DFT results

Compound  Symmetry  Functional  Remark  Energy of mixing from Cd5STe4 and Cd5SSe4 in the Cm structure [meV/atom]
Cd5STeSe3  Pm  r²SCAN+SOC  doubtful: it includes the strain energy of another functional's geometry  6.640